Calculated properties

monoclinic La4Bi2SbP (P2/m) by r2SCAN+rVV10 -> DOS(EF) (with SOC) 0.14 per eV per atom
orthorhombic Au14InAl (Amm2) by DFT (r2SCAN) -> DOS(EF) (with SOC) 0.30 per eV per atom
tetragonal TlMnSeF2 (P4/mmm) by DFT (r2SCAN) -> DOS(EF) (with SOC) 0.21 per eV per atom
tetragonal RhCu2Au (I4/mmm) by DFT (r2SCAN) -> DOS(EF) (with SOC) 0.75 per eV per atom